Computed values

compound & space group & theory & shortest In nearest-neighbour distance [Å] & longest In–neighbour distance in the first coordination sphere [Å] \\
\hline
Y$_2$ScInN$_4$ & No. 12 & PBEsol & 2.359 & 2.399 \\
In$_2$GaAl$_3$N$_6$ & No. 8 & PBEsol & 2.085 & 2.168 \\
In$_5$GaSb$_6$ & No. 6 & PBEsol & 2.801 & 2.851 \\
InGa$_2$Al$_3$As$_6$ & No. 6 & PBEsol & 2.579 & 2.607 \\
Sc2InGaN4 & P21/m & PBEsol & 2.276 & 2.320 \\
ScInN$_2$ & No. 12 & r2SCAN & 2.295 & 2.359 \\